Calculated properties

1. amorphous InGaZnO4 cooled from the melt at 270 K/ps, Ga atom (neighbours O at 1.83, 1.87, 1.89 and 1.90 Å; nearest metal Zn at 2.94 Å; 4.63 Å from the defect) at an O vacancy (charge +1; the missing O was bonded to 1 In, 1 Ga and 2 Zn; nearest metals Ga at 1.8 Å, In at 2.1 Å, Zn at 2.3 Å, Zn at 2.5 Å and In at 3.6 Å): HSE06 on r²SCAN geometries (remark: not checked against measurements; a learned potential made the glass; this method's Ga and In couplings were 30 to 70% too small in two measured radicals; the isotropic part lacks core polarization; this form is never the stable one in HSE06) isotropic ⁶⁹Ga hyperfine coupling 59.5 MHz, principal ⁶⁹Ga hyperfine value (smallest in size) 56.1 MHz, principal ⁶⁹Ga hyperfine value (middle in size) 56.3 MHz, principal ⁶⁹Ga hyperfine value (largest in size) 66.2 MHz
2. am-Ga2O3, Ga atom (neighbours O at 1.87, 1.90, 1.97, 2.02 and 2.07 Å; nearest metal Ga at 2.96 Å; 4.14 Å from the defect) at an O vacancy (charge +1; the missing O was bonded to 3 Ga; nearest metals Ga at 1.7 Å, Ga at 2.0 Å, Ga at 2.3 Å, Ga at 3.1 Å and Ga at 3.2 Å): DFT (r2SCAN) (remark: not checked against measurements; a learned potential made the glass; this method's Ga and In couplings were 30 to 70% too small in two measured radicals; the isotropic part lacks core polarization; this form is never the stable one in HSE06) isotropic ⁶⁹Ga hyperfine coupling 75.7 MHz, principal ⁶⁹Ga hyperfine value (smallest in size) 73.7 MHz, principal ⁶⁹Ga hyperfine value (middle in size) 73.8 MHz, principal ⁶⁹Ga hyperfine value (largest in size) 79.7 MHz